Simulation summary

When the fcc Al Σ5(210)[001] symmetric tilt grain boundary with substitutional Hg (uniaxial tensile strain along the GB normal at 0 K with fixed transverse dimensions, one mercury atom per 0.18 nm² of GB, bicrystal of 32 sites, 4.0 Å wide at its narrowest, 15 Å between GBs, strain measured from the undoped bicrystal's length) is calculated with r2SCAN, the distance between the Al-Al neighbours that the load stretches most (at the highest stress) is 3.09 Å, the radius of the largest void, to the nearest nucleus (at the highest stress) is 2.6 Å and the largest lateral slip between neighbouring atoms (at the highest stress) is 0.1 Å.
When ScAl3 (space group Pm-3m, cubic) (L1_2 phase, under uniaxial tensile stress along [100]) is calculated with r2SCAN (remark: past the first instability in r2SCAN), the spacing of the Al-Al neighbours stretched most by the load at 15% strain in tension is 3.084 angstrom, the spacing of the Al-Al neighbours stretched most by the load at 17.5% strain in tension is 3.119 angstrom, the spacing of the Al-Al neighbours stretched most by the load at 20% strain in tension is 3.155 angstrom, the spacing of the Al-Al neighbours stretched most by the load at 22.5% strain in tension is 3.193 angstrom, the spacing of the Al-Al neighbours stretched most by the load at 25% strain in tension is 3.231 angstrom and the spacing of the Al-Al neighbours stretched most by the load at 27.5% strain in tension is 3.269 angstrom.
When Al2Pt (space group Fm-3m, cubic) (CaF2-type, under uniaxial tensile stress along [100]) is calculated with r2SCAN (remark: past the first instability in r2SCAN), the spacing of the Al-Al neighbours stretched most by the load at 55% strain in tension is 4.572 angstrom, the spacing of the Al-Al neighbours stretched most by the load at 57.5% strain in tension is 4.645 angstrom, the spacing of the Al-Al neighbours stretched most by the load at 60% strain in tension is 4.719 angstrom and the spacing of the Al-Al neighbours stretched most by the load at 62.5% strain in tension is 4.793 angstrom.